DFT results

Compound; Case; Method; Remark; Hole optical effective mass [m_e]; Unscreened plasma frequency [eV]
2H-MoTe2 (P63/mmc) with Nb on 4.17% of the Mo sites (5.4×10²⁰ cm⁻³); bulk layered crystal, periodic array of neutral dopants, at the undoped r2SCAN+rVV10 lattice, no spin-orbit coupling; HSE06 on r2SCAN+rVV10 geometries; "this method missed its lab check; the sampled k-points may miss some valleys"; 1.15; 0.806
AlSb:Mg (F-43m, [Mg] = 1.1×10²¹ cm⁻³, 6.25% of the Al sublattice); regular array of uncharged dopant atoms, r2SCAN+rVV10-optimized cell of the undoped host, spin-orbit effects omitted; LAK on r2SCAN geometries; the same calculation in HSE06 missed its lab check; 0.474; 1.76
SiGe (F-43m) with V on 3.12% of the Ge sites (7.3×10²⁰ cm⁻³); ordered alloy, periodic array of neutral dopants, at the undoped r2SCAN lattice, no spin-orbit coupling; LAK on r2SCAN geometries; "the same calculation in HSE06 missed its lab check; the mass is rough, as the band is strongly mixed"; 0.481; 1.45
germanium (space group Fd-3m) substitutionally doped with magnesium to 3.4×10²⁰ atoms/cm³ (0.781 atomic percent); periodic dopants in charge state q = 0, undoped lattice parameters from r2SCAN, w/o SOC, CB edge taken as E_c(L); DFT-r2SCAN; "the same calculation in HSE06 missed its lab check; the band is ill-defined at some k-points; the mass is rough, as the band is strongly mixed"; 0.342; 1.66
InSb (F-43m) with C replacing 3.12% of the Sb atoms (4.5×10²⁰ cm⁻³); regular array of uncharged dopant atoms, r2SCAN+rVV10-optimized cell of the undoped host, spin-orbit effects omitted; DFT-r2SCAN; the same calculation in HSE06 missed its lab check; 0.389; 1.26
AlAs (F-43m) with Be replacing 3.12% of the Al atoms (6.8×10²⁰ cm⁻³); periodic dopants in the neutral charge state, lattice vectors of the r2SCAN-relaxed undoped host, spin-orbit effects omitted; LAK on r2SCAN geometries; the same calculation in HSE06 missed its lab check; 0.569; 1.29
InAlP₂ (P-4m2) doped with magnesium to 3.4×10²⁰ cm⁻³ (3.12% of the indium sites); ordered alloy phase, periodic dopants in the neutral charge state, undoped r2SCAN lattice vectors, spin-orbit effects omitted; LAK on r2SCAN geometries; the same calculation in HSE06 missed its lab check; 0.663; 0.841
GaP:Be (F-43m, [Be] = 1.5×10²¹ cm⁻³, 6.25% of the Ga sublattice); periodic dopants in the neutral charge state, lattice vectors of the r2SCAN-relaxed undoped host, spin-orbit effects omitted; DFT-r2SCAN; the same calculation in HSE06 missed its lab check; 0.493; 2.08